DFT results

BaMg2Sb2 in P-3m1; hybrid DFT (HSE06); calculated bandgap energy 1.37 eV